First-principles data

crystal  system  theory  remark  result
clean TiN(100) surface  reaction TiBr4 → TiBr3* + Br* at a full inhibitor layer of butanethiol (bound by BuSH → C4H9S* + ½ H2; 5.6 per nm²), less one molecule per cell,, 1.78 nm² cell  rev-vdW-DF2//r2SCAN+rVV10  not checked against measurements; other bonds change too; the inhibitors move aside, over an unknown barrier; the reference layer relaxed to a lower form  reaction energy (from the separated reactants to the adsorbed products) -0.27 eV
amorphous SiO2 surface bearing 4.1 OH groups per nm²  reaction O-[C3H9Si]* + Co(iPr-amd)2 → O-Co(iPr-amd)* + [C3H9Si]iPr-amd (Co(iPr-amd)2 = bis(N,N'-diisopropylacetamidinato)cobalt) at a full inhibitor layer of (dimethylamino)trimethylsilane (bound by SiMe3(NMe2) + H* → SiC3H9* + C2H7N; 2.8 per nm²), 1.45 nm² cell, gas at 10 Pa  transition-state theory on optB88-vdW//r2SCAN+rVV10  not checked against measurements; a higher saddle may lie on the way; from a constrained structure, not a true saddle; one patch of a glass that a learned potential made; the slab has a lower form; with estimated vibrations  log10 of the rate constant of the reaction from the adsorbed state in s⁻¹ (250 °C) -20.5
amorphous HfO2 surface bearing 6.7 OH groups per nm²  reaction [C2H4S2]H* + Hf(NMe2)4 → [C2H4S2]Hf(NMe2)3* + HNMe2 (Hf(NMe2)4 = tetrakis(dimethylamido)hafnium) at a full inhibitor layer of 1,2-ethanedithiol (bound by ethanedithiol + OH* → C2H5S2* + H2O; 3.3 per nm²), 1.19 nm² cell, gas at 10 Pa  transition-state theory on optB88-vdW//r2SCAN+rVV10  not checked against measurements; one patch of a glass that a learned potential made; with estimated vibrations  Arrhenius activation energy of the reaction from the adsorbed state (250 °C) 0.33 eV; log10 of the rate constant of the reaction from the adsorbed state in s⁻¹ (250 °C) 9.9; log10 of the reverse rate constant in s⁻¹ (250 °C) 8.0; log10 of the rate constant of desorption of the gaseous product in s⁻¹ (250 °C) 13.0; log10 of the reaction probability per collision (250 °C) -1.1
bare W(110)  H2O adsorbed on a full inhibitor layer of butanoic acid (bound by nPrCOOH → C4H7O* + O* + ½ H2; 4.0 per nm²), 1.48 nm² cell, gas at 10 Pa  transition-state theory on rev-vdW-DF2//r2SCAN+rVV10  r2SCAN+rVV10 missed its lab check on layers' densities and losses  log10 of the equilibrium fractional coverage by the intact molecule, ignoring reactions (250 °C) -8.8
Si0.5Ge0.5(100)-(2×1):H (1 H per dimer atom)  reaction Ge-H* + GeCl4 → Ge-GeCl3* + HCl, 1.22 nm² cell  HSE06-D3(BJ)//r2SCAN+rVV10  not checked against measurements; one random arrangement of the alloy  reaction energy (from the separated reactants to the separated products) -0.68 eV
Cu (111), bare  reaction HfCp(OMe)3 → Hf(C5H5)(OMe)2* + OMe* (HfCp(OMe)3 = (cyclopentadienyl)trimethoxohafnium) at a full inhibitor layer of acetylacetone (enol) (bound by Hacac → C5H7O2* + ½ H2; 2.7 per nm²), less one molecule per cell,, 1.48 nm² cell  optB88-vdW//r2SCAN+rVV10  not checked against measurements; the inhibitors move aside, over an unknown barrier  reaction energy (from the separated reactants to the adsorbed products) -0.18 eV
OH-terminated a-MoO3 (4.1 OH/nm²) as a model for molybdenum native oxide  H2 adsorbed on a full inhibitor layer of 3-hexyne (bound by hexyne + H* → C6H11*; 2.7 per nm²), 1.46 nm² cell  HSE06-D3(BJ)//r2SCAN+rVV10  r2SCAN+rVV10 missed its lab check on layers' densities and losses; one patch of a glass that a learned potential made  molecular adsorption energy (negative if bound) -0.12 eV
amorphous Si3N4 surface with 4.3 F atoms and 4.3 NH groups per nm²  reaction N-H* + Hf(MeCp)2Me(OMe) → N-Hf(MeCp)2Me* + MeOH (Hf(MeCp)2Me(OMe) = methoxo(methyl)bis(methylcyclopentadienyl)hafnium), 1.16 nm² cell, gas at 10 Pa  transition-state theory on HSE06-D3(BJ)//r2SCAN+rVV10  not checked against measurements; its edge-sharing tetrahedra may be unusually reactive; one patch of a glass that a learned potential made; the slab has a lower form; with estimated vibrations  Arrhenius activation energy of desorption of the gaseous product (250 °C) 0.48 eV; log10 of the rate constant of desorption of the gaseous product in s⁻¹ (250 °C) 11.6
Ru (0001), bare  tricarbonyl(trimethylenemethane)ruthenium adsorbed on a full inhibitor layer of pinacolborane (bound by HBpin → BC6H12O2* + ½ H2; 2.5 per nm²), less one molecule per cell,, 1.57 nm² cell  transition-state theory on rev-vdW-DF2//r2SCAN+rVV10  not checked against measurements; with estimated vibrations  Arrhenius activation energy of molecular desorption (250 °C) 3.46 eV; log10 of the rate constant of molecular desorption in s⁻¹ (150 °C) -23.0; log10 of the rate constant of molecular desorption in s⁻¹ (250 °C) -15.1; log10 of the rate constant of molecular desorption in s⁻¹ (350 °C) -9.8
Al2O3 (amorphous, 7.2 surface F per nm²)  reaction MoCl5 → MoCl4* + Cl*, 1.11 nm² cell  optB88-vdW//r2SCAN+rVV10  r2SCAN+rVV10 missed its lab check on barriers; includes a rearrangement of the surface; one patch of a glass that a learned potential made; the adsorbed molecule has a nearly broken bond; the saddle may be that of another motion; the slab has a lower form  activation barrier (from the adsorbed state) 1.41 eV
Si(100)-(2×1) with H-Si-Si-H surface dimers (one H per dimer atom)  reaction Si-H* + Mo(NtBu)2(NMe2)2 → Si-(Mo(NtBu)2(NMe2)2·H)* (Mo(NtBu)2(NMe2)2 = bis(tert-butylimido)bis(dimethylamido)molybdenum), 2.36 nm² cell  r2SCAN+rVV10  -  length of the new H-N bond in the product 1.01 Å; length of the new N-Si bond in the product 1.74 Å
Mo (110), bare  reaction MoO2Cl2 → MoOCl2* + O* at a full inhibitor layer of octylphosphonic acid (bound by OctPO3H2 → PC8H18O3* + ½ H2; 5.9 per nm²), 1.54 nm² cell, gas at 10 Pa  transition-state theory on rev-vdW-DF2//r2SCAN+rVV10  not checked against measurements; a structure isn't fully relaxed; from a constrained structure, not a true saddle; the final products' energy is unknown; the inhibitors move aside, over an unknown barrier; with estimated vibrations  log10 of the net rate per site in s⁻¹, ignoring competing reactions (250 °C) -38.7; log10 of the net rate per site in s⁻¹, ignoring competing reactions (400 °C) -30.4; log10 of the net rate per site in s⁻¹, ignoring competing reactions (550 °C) -25.0
GaN(0001) surface terminated by OH on three quarters of the top Ga and by H2O on the remaining quarter  reaction O-H* + MoF6 → O-MoF5* + HF, 1.05 nm² cell  HSE06-D3(BJ)//r2SCAN+rVV10  r2SCAN+rVV10 missed its lab check on barriers; a higher saddle may lie on the way; includes a surface proton's move; the polar slab has an unscreened field; the slab has a lower form  activation barrier (from the adsorbed state) 0.49 eV
amorphous WO3 with 4.1 OH per nm² (a model of tungsten's native oxide)  MoO2Cl2 adsorbed on a full inhibitor layer of 3-hexyne (bound by hexyne + H* → C6H11*; 2.7 per nm²), 1.46 nm² cell  r2SCAN+rVV10  not checked against measurements; one patch of a glass that a learned potential made  molecular adsorption energy (negative if bound) -0.51 eV